PET-OMat-S (machine-learned potential) run on PbZn2Pd8 (C2/m, No. 12) finished: frequency of the lowest Γ-point optical mode (negative values denote imaginary frequencies) = 68.12 1/cm
HSE12s run on SnCoIrMn (F-43m, No. 216) finished: frequency of the lowest Γ-point optical mode (negative values denote imaginary frequencies) = 148.7 1/cm
rVV10 run on C5H7N11O6 (P-1, No. 2) finished: frequency of the lowest Γ-point optical mode (negative values denote imaginary frequencies) = 35.71 1/cm
r²SCAN+D4 run on C4H8N10S8 (P-1, No. 2) finished: frequency of the lowest Γ-point optical mode (negative values denote imaginary frequencies) = 39.72 1/cm, mean electronic dielectric constant ε∞ = 4.822, direction-averaged n(0) = 2.196
GGA-PBEsol run on AlCr3N2 (P6_3/mmc, No. 194) finished: frequency of the lowest Γ-point optical mode (negative values denote imaginary frequencies) = 62.76 1/cm
PET-OMat-S (machine-learned potential) run on MnPdCoFe3 (P3m1, No. 156) finished: frequency of the lowest Γ-point optical mode (negative values denote imaginary frequencies) = 143.3 1/cm
B3LYP run on ScAuO2 (R-3m, No. 166) finished: frequency of the lowest Γ-point optical mode (negative values denote imaginary frequencies) = 114.2 1/cm
r²SCAN+D3(BJ) run on CdI2-type HfSe2 finished: frequency of the lowest Γ-point optical mode (negative values denote imaginary frequencies) = 106.6 1/cm
rVV10 run on C5H3ClN2O2 (P1, No. 1), at 4 GPa finished: frequency of the lowest Γ-point optical mode (negative values denote imaginary frequencies) = 82.04 1/cm
N12 run on AlNa2H5 (P4/mmm, No. 123) finished: frequency of the lowest Γ-point optical mode (negative values denote imaginary frequencies) = -443.7 1/cm, mean electronic dielectric constant ε∞ = 2.999, direction-averaged n(0) = 1.732
rVV10 run on C10H4Br2N4S4 (P2_1/c, No. 14), at 3 GPa finished: frequency of the lowest Γ-point optical mode (negative values denote imaginary frequencies) = 37.69 1/cm
HSE06+D3(BJ) run on P4SO6 (P21/c), at 1 GPa finished: frequency of the lowest Γ-point optical mode (negative values denote imaginary frequencies) = 50.99 1/cm
optB88-vdW run on NbTaC2 (P-6m2, No. 187) finished: frequency of the lowest Γ-point optical mode (negative values denote imaginary frequencies) = 149.1 1/cm
GGA-PBEsol run on CaBaAsH (P6_3mc, No. 186) finished: frequency of the lowest Γ-point optical mode (negative values denote imaginary frequencies) = 55.00 1/cm
PET-OMat-S (machine-learned potential) run on RbSiTe2 (I4/mcm, No. 140) finished: frequency of the lowest Γ-point optical mode (negative values denote imaginary frequencies) = -65.00 1/cm
HSE run on PbBaO2 (P4/mmm, No. 123) finished: frequency of the lowest Γ-point optical mode (negative values denote imaginary frequencies) = -272.2 1/cm
PET-OMAD-S (machine-learned potential) run on HgPbSe2 (Pnma, No. 62) finished: frequency of the lowest Γ-point optical mode (negative values denote imaginary frequencies) = 18.62 1/cm
MACE-MPA-0 (machine-learned potential) run on Fe4V3 (I4/mmm, No. 139) finished: frequency of the lowest Γ-point optical mode (negative values denote imaginary frequencies) = 102.9 1/cm
rVV10 run on C15H10O2 (P-1), at 2 GPa (remark: doubtful: the cell isn't fully relaxed) finished: frequency of the lowest Γ-point optical mode (negative values denote imaginary frequencies) = 40.69 1/cm
PET-OMat-S (machine-learned potential) run on Sc2RuNi (P4/mmm) finished: frequency of the lowest Γ-point optical mode (negative values denote imaginary frequencies) = 139.4 1/cm
SevenNet-l3i5 (machine-learned potential) run on TaW4Nb5 (P4/mmm, No. 123) finished: frequency of the lowest Γ-point optical mode (negative values denote imaginary frequencies) = 37.16 1/cm
PET-OMat-S (machine-learned potential) run on Sc3P2Bi (P6_3/mmc, No. 194) finished: frequency of the lowest Γ-point optical mode (negative values denote imaginary frequencies) = 44.34 1/cm
PET-OMat-S (machine-learned potential) run on FeCaSb2O6 (R3, No. 146) finished: frequency of the lowest Γ-point optical mode (negative values denote imaginary frequencies) = 130.5 1/cm
PET-OMat-S (machine-learned potential) run on Na2HfCl4Br2 (C2/m) finished: frequency of the lowest Γ-point optical mode (negative values denote imaginary frequencies) = -30.79 1/cm
HSE run on Al6Cu3Rh (P3m1, No. 156) finished: frequency of the lowest Γ-point optical mode (negative values denote imaginary frequencies) = 85.36 1/cm
PET-OMat-S (machine-learned potential) run on NaAg2GeSi (I4mm) finished: frequency of the lowest Γ-point optical mode (negative values denote imaginary frequencies) = 61.91 1/cm
MACE-MPA-0 (machine-learned potential) run on Zn6Fe (Fm-3m, No. 225) finished: frequency of the lowest Γ-point optical mode (negative values denote imaginary frequencies) = 56.66 1/cm
GGA-PBEsol run on PtAlMn2 (P4/mmm, No. 123) (remark: not the ground state) finished: frequency of the lowest Γ-point optical mode (negative values denote imaginary frequencies) = 166.8 1/cm
GGA-PBEsol run on NbTa2Ge3C6 (P3m1, No. 156) finished: frequency of the lowest Γ-point optical mode (negative values denote imaginary frequencies) = 36.91 1/cm
MACE-MPA-0 (machine-learned potential) run on SnTaSi4CGe5 (R3, No. 146) finished: frequency of the lowest Γ-point optical mode (negative values denote imaginary frequencies) = -69.44 1/cm
PET-OMat-S (machine-learned potential) run on ScSb (P4/mmm, No. 123) finished: frequency of the lowest Γ-point optical mode (negative values denote imaginary frequencies) = 96.42 1/cm
GGA-PBEsol run on HgMgBa6 (I4/mmm, No. 139) finished: frequency of the lowest Γ-point optical mode (negative values denote imaginary frequencies) = 30.76 1/cm